Computed values

Crystal; Symmetry; Case; Method; Unscreened plasma frequency (r2SCAN, spin-orbit corrected where applicable) [eV]
BaIr2B2; I4/mmm, #139; -; the bands' velocities (r2SCAN, with PBEsol's spin-orbit correction); 3.10
Pt4Au5; I4/mmm, #139; -; the bands' velocities (r2SCAN, with PBEsol's spin-orbit correction); 5.13
C15 CaPt2; -; -; the bands' velocities (r2SCAN, with PBEsol's spin-orbit correction); 4.27
BiSc3Te2; R-3m, #166; spin-orbit: if heavy; the bands' velocities (r2SCAN, with PBEsol's spin-orbit correction); 2.87
Zr2SiSb3; P-4m2, #115; -; the bands' velocities (r2SCAN, with PBEsol's spin-orbit correction); 3.20
Sc3IrAg2; P-3m1, #164; spin-orbit: if heavy; the bands' velocities (r2SCAN, with PBEsol's spin-orbit correction); 4.23
post-perovskite NaIrO3; -; -; the bands' velocities (r2SCAN, with PBEsol's spin-orbit correction); 2.30
BiCu3S4; Pmn21, #31; -; the bands' velocities (r2SCAN, with PBEsol's spin-orbit correction); 2.09
W3Ge4; I4/mmm, #139; -; the bands' velocities (r2SCAN, with PBEsol's spin-orbit correction); 1.90
PbLa4Te3; I4/mmm, #139; -; the bands' velocities (r2SCAN, with PBEsol's spin-orbit correction); 3.32
TiTaN; P4/nmm, #129; spin-orbit: if heavy; the bands' velocities (r2SCAN, with PBEsol's spin-orbit correction); 3.30
ScHf; Pmma; spin-orbit: if heavy; the bands' velocities (r2SCAN, with PBEsol's spin-orbit correction); 2.80
SrGaSn; P63/mmc, #194; -; the bands' velocities (r2SCAN, with PBEsol's spin-orbit correction); 1.89
HfZrNiP; P21/m; -; the bands' velocities (r2SCAN, with PBEsol's spin-orbit correction); 2.93
Y4ThN4; I4/m, #87; -; the bands' velocities (r2SCAN, with PBEsol's spin-orbit correction); 3.48
Ca2PtGe3; P6/mmm, #191; spin-orbit: if heavy; the bands' velocities (r2SCAN, with PBEsol's spin-orbit correction); 2.97
Sc3CBi; Pm-3m, #221; -; the bands' velocities (r2SCAN, with PBEsol's spin-orbit correction); 3.99
Ti3PbN; Cmcm, #63; -; the bands' velocities (r2SCAN, with PBEsol's spin-orbit correction); 2.85
Zr2PbC MAX phase; -; -; the bands' velocities (r2SCAN, with PBEsol's spin-orbit correction); 4.68
Y2PPo; R-3m, #166; -; the bands' velocities (r2SCAN, with PBEsol's spin-orbit correction); 3.56
CaLaPt2P2; P-6m2, #187; spin-orbit: if heavy; the bands' velocities (r2SCAN, with PBEsol's spin-orbit correction); 4.06
Th2C2As; C2/c, #15; -; the bands' velocities (r2SCAN, with PBEsol's spin-orbit correction); 2.90
TiTa4W3; P4/mmm, #123; spin-orbit: if heavy; the bands' velocities (r2SCAN, with PBEsol's spin-orbit correction); 6.11
Hf2ZrAlN; Cmcm, #63; -; the bands' velocities (r2SCAN, with PBEsol's spin-orbit correction); 3.83